Computed values

[r²SCAN+rVV10 with HSE06 band edges] trigonal Si3N4 (10-10) with a tetragonal BaSrTi2O6 (100) [perovskite (110)] overlayer: valence-band edge of BaSrTi2O6 above that of Si3N4 = -1.67 eV, conduction-band edge of BaSrTi2O6 above that of Si3N4 = -4.50 eV
[r²SCAN+rVV10] cubic ZrO2 (111) with a hexagonal Mg (0001) overlayer (remark: this method failed a lab check: work of separation): interface separation energy = 0.606 J/m²